{"compound": "W3MoSe3Te5", "space_group": "P3m1", "system": "substitutional Sb impurity at the W site (next to 6 Se), 1/9 substitution", "method": "PET-OMat-S (machine-learned potential)", "remark": "doubtful: it includes the strain energy of another functional's geometry", "substitution energy E_sub [eV]": 2.71}
{"compound": "SrY2F8", "space_group": "P4/mmm", "system": "substitutional S impurity at the F site, 1/24 substitution", "method": "HSE06 hybrid DFT", "calculated width of the largest electronic gap close to EF [eV]": 3.564, "calculated HOMO-LUMO energy gap ΔEHL [eV]": 2.476, "total magnetization of the cell [μB]": 1, "highest spin moment of any atom [μB]": 0.779}
{"compound": "WMoS2Te2", "space_group": "Pm", "system": "neutral W-on-Mo antisite (site 1 of 2), 24-atom cell", "method": "r²SCAN+rVV10", "mean outward relaxation of the nearest neighbours around the defect [angstrom]": -0.002, "largest atomic shift in the host crystal [angstrom]": 0.013}
{"compound": "Cs2In2As2O (010) surface", "space_group": "C2/m", "system": "6.5 Å thick", "method": "GGA-PBEsol", "ionization potential [eV]": 3.88}
{"compound": "BaSr3Pd", "space_group": "Pm-3m", "system": "neutral Pd-site vacancy, relative to the pure elements, supercell of 35 atoms", "method": "r²SCAN-L", "remark": "doubtful: it includes the strain energy of another functional's geometry", "ΔEf [eV]": 1.22}
{"compound": "TiInAl2N4", "space_group": "Pm", "method": "r2SCAN meta-GGA", "density of electronic states g(E) within roughly 0.4 eV on either side of the Fermi level [states/eV per atom]": 0.290, "spin polarization P close to the Fermi level [%]": 51.27, "highest spin moment of any atom [μB]": 0.640, "E_mix (ref. TiAlN2 and InAlN2, both P3m1) [meV per atom]": 42.39}
{"compound": "Ni3Au2Zn3", "space_group": "P-4m2", "method": "WC", "density of electronic states g(E) within roughly 0.4 eV on either side of the Fermi level [states/eV per atom]": 0.608}
{"compound": "CuZnGaS3", "space_group": "Cm", "method": "r²SCAN+D4", "hole effective mass mh* harmonically averaged over directions [m0]": 0.517}
{"compound": "RuTlF6 (11-20) surface", "space_group": "R-3m", "system": "3.9 Å thick", "method": "HISS", "highest spin moment of any atom [μB]": 1.980}
{"compound": "SrTcO3", "space_group": "C2/m", "method": "MACE-MPA-0+D3(BJ) (machine-learned potential)", "volume [A^3/atom]": 15.4}
{"compound": "Co9B2Si4", "space_group": "I-42m", "system": "neutral Si-site vacancy, supercell size: 30 atoms", "method": "HSE06 hybrid DFT", "density of electronic states g(E) within roughly 0.4 eV on either side of the Fermi level [states/eV per atom]": 0.175, "spin polarization P close to the Fermi level [%]": 20.52, "total magnetization of the cell [μB]": 19.99, "highest spin moment of any atom [μB]": 1.759}
{"compound": "Ta2Mo (100) surface", "space_group": "C2/m", "system": "12.0 Å thick", "method": "N12", "remark": "doubtful", "density of electronic states g(E) within roughly 0.2 eV on either side of the Fermi level [states/eV per atom]": 1.177}